optB88-vdW//rev-vdW-DF2 gives Si₂H₆ on Mo(321) with 5.4 preadsorbed Si atoms per nm² (supercell area of 1.11 nm²) (remark: the same calculation in rev-vdW-DF2 missed its lab check on clean surfaces; an adsorbate has partly split; it may split as it lands) a ΔE_ads (negative for stable adsorption) of -2.70 eV.
RPBE//rev-vdW-DF2 gives Ru(acac)2(CO)2 adsorbed on Ru(0001) precovered with 4.4 C2H5 per nm² (1.59 nm² cell, acac: acetylacetonate) (remark: the same calculation in rev-vdW-DF2 missed its lab check on clean surfaces; the layer rearranges into a higher form than its reference, and a lower one may exist; the search may have missed a lower arrangement of the layer) a ΔE_ads (negative for stable adsorption) of 3.28 eV and a shift in adsorption energy vs. the clean surface (positive if weaker) of 2.76 eV.
rev-vdW-DF2 gives H₂ adsorbed on a Rh(111) slab already carrying 2.5 Me-amd per nm² (1.57 nm² cell, Me-amd: N,N'-dimethylacetamidinate) (remark: this method missed its lab check on clean surfaces; it may split as it lands) a ΔE_ads (negative for stable adsorption) of -0.35 eV.
rev-vdW-DF2//r²SCAN+rVV10 gives acetylacetone (enol) adsorbed on bare rutile GeO2(110) (molecular adsorbate, areal density 0.93 nm⁻²) (remark: depends on the slab's thickness; at best metastable, as a reacted form is lower in r2SCAN+rVV10) a binding energy to the surface (negative if bound) of -1.48 eV.
HSE06-D3//r²SCAN+rVV10 gives BCl₃ on 1 ML H-capped Ge(111) (one H atop each top Ge) (molecular adsorbate, areal density 0.80 nm⁻²) (remark: not checked against measurements) a binding energy to the surface (negative if bound) of -0.36 eV.
RPBE//rev-vdW-DF2 predicts that SiH₂I₂ on NiSi₂(111) with Si termination and an Cl precoverage of 8.7 per nm² (supercell area of 1.15 nm²) (remark: the same calculation in rev-vdW-DF2 missed its lab check on clean surfaces; the surface itself rearranges) has a ΔE_ads (negative for stable adsorption) of 0.20 eV and a shift in adsorption energy vs. the clean surface (positive if weaker) of -0.06 eV.
rev-vdW-DF2//r²SCAN+rVV10 predicts that OH on the (0001) surface of low quartz, α-SiO₂, with 9.7 F per nm² (molecular adsorbate, areal density 0.70 nm⁻²) (remark: not checked against measurements) has a binding energy to the surface (negative if bound) of -0.22 eV.
rev-vdW-DF2 predicts that Ta(NMe2)5 adsorbed on bare Al(111) (coverage 0.91 per nm², intact) (remark: the same calculation in r2SCAN+rVV10 missed its lab check) has a binding energy to the surface (negative if bound) of -0.85 eV.
RPBE//rev-vdW-DF2 predicts that Co(EtCp)2 adsorbed on Co/Si-terminated CoSi2(110) (remark: the same calculation in rev-vdW-DF2 missed its lab check) has a ΔE_ads (negative for stable adsorption) of -0.47 eV and a ΔE_f (vs. Co(s), CH₄(g), H₂(g)) of 16.10 eV.
optB88-vdW//rev-vdW-DF2 predicts that HCl on Cl-precovered (3.1 Cl/nm²) Ru/Si-terminated CsCl-type RuSi(110) (supercell area of 0.97 nm²) (remark: the same calculation in rev-vdW-DF2 missed its lab check on clean surfaces; an adsorbed state may be short-lived) has a ΔE_ads (negative for stable adsorption) of -0.26 eV and a shift in adsorption energy vs. the clean surface (positive if weaker) of -0.01 eV.
vdW-DF2 gives MoCl₅/Ta(110), clean surface (molecular adsorbate, areal density 0.81 nm⁻²) (remark: the same calculation in r2SCAN+rVV10 missed its lab check; at best metastable, as a reacted form is lower in r2SCAN+rVV10) a binding energy to the surface (negative if bound) of -5.89 eV.
r²SCAN+rVV10 gives Si₂H₆ adsorbed on fluorinated bixbyite Y₂O₃(111) with 3.1 bridging F per nm² (molecular adsorbate, areal density 0.52 nm⁻²) (remark: not checked against measurements) a binding energy to the surface (negative if bound) of -0.77 eV.
rev-vdW-DF2//r²SCAN+rVV10 gives CoCp(CO)2 adsorbed on bare monoclinic HfO2(001) (molecular adsorbate, areal density 0.95 nm⁻²) (remark: not checked against measurements; the surface is metastable, as it has a lower form; a bond of the surface opens) a binding energy to the surface (negative if bound) of -1.89 eV.
rev-vdW-DF2//r²SCAN+rVV10 gives TaCl₅ on GaN(0001) where each top Ga atom carries either OH (three in four) or H₂O (one in four) (molecular adsorbate, areal density 0.95 nm⁻²) (remark: not checked against measurements; the slab has an unscreened polarization field; the surface is metastable, as it has a lower form; a bond of the surface opens) a binding energy to the surface (negative if bound) of -1.65 eV.
RPBE//rev-vdW-DF2 predicts that HI* on Al/Ni-terminated NiAl(110) precovered with 7.5 I*/nm² (supercell area of 0.94 nm²) (remark: the same calculation in rev-vdW-DF2 missed its lab check on clean surfaces) has a ΔE_ads (negative for stable adsorption) of 0.02 eV.
ωB97M-V//r²SCAN+rVV10 predicts that Zr(NEtMe)4 adsorbed on Si(100)-(2×1), with one NH2 and one H on each dimer, and every NH2 on the same side of the row (coverage 0.42 per nm², intact) (remark: not checked against measurements) has a binding energy to the surface (negative if bound) of -1.06 eV.